Computed values

hybrid DFT (HSE06) predicts that tetragonal yttrium dicarbide (uniaxial [110] strain of +2%) has a calculated band gap of 0.00 eV. In the lab, unstrained YC2 (CaC2 type (C11a), body-centred tetragonal, I4/mmm) shows a band gap of 0 eV (a metal, no gap).

GFN1-xTB (tight binding) predicts that Bi₃InSe₃Te₃ (R3m) has a C44 of 8.76 GPa and a Poisson's ratio νH in the Hill approximation of 0.354.

DFT (r2SCAN) predicts that Ba₃GeS₃O₂ (Cmm2) (remark: doubtful) has a directionally averaged hole effective mass (harmonic mean) of 0.728 m₀.

GLLB-SC predicts that ordered CaCu₂Te₁.₅Se₀.₅ (Cm) (P = 1.5 GPa) has a calculated minimum direct band gap of 1.460 eV.

DFT (r2SCAN) gives In₂MnZnF₆ (Fm3̄m) (-1% biaxial strain parallel to (110)) a lowest ω_opt(Γ) (< 0 if imaginary) of -40.77 cm⁻¹.

DFT (LDA) predicts that W₃Fe₅ (P4/mmm) (P = 4.5 GPa) has a density of electronic states g(E) within roughly 0.2 eV on either side of the Fermi level of 1.045 states/eV per atom, a DOS spin polarization near EF of -7.21 % and a largest on-site spin moment of 1.695 μB.

PET-OMAD-S (machine-learned potential) predicts that ScZr₂Si (I4̄m2) has a bulk modulus of 96 GPa.

DFT-PBEsol predicts that TaRhNi₂ (I4/mmm) has an atomic volume of 12.7 A^3/atom.